crystal; symmetry; theory; enthalpy of formation [eV per atom]; measured
ferroelectric CsH₂PO₄; -; PBE+D3(BJ); -1.86; CsH2PO4 (P21/m): formation enthalpy -374 kcal/mol (298 K)
PdNiIn2Sn4; P-3m1; SevenNet-l3i5 (machine-learned potential); -0.21; -
Pd4GeSi3; Pm; PBEsol; -0.59; -
hexagonal WSSe; P6̄m2, no. 187; PBE+D3(BJ); -0.74; -
orthorhombic Mn₃NiP₂; Pmc2₁, no. 26; PBE; -0.54; -
tetragonal NaIn₂; I4/mmm, no. 139; PBE+D3; -0.17; -
monoclinic GaAl₅P₅Sb; Cm, no. 8; PBE; -0.49; -
trigonal In₂AlP₃; P3m1, no. 156; SevenNet-0 (machine-learned potential); -0.34; -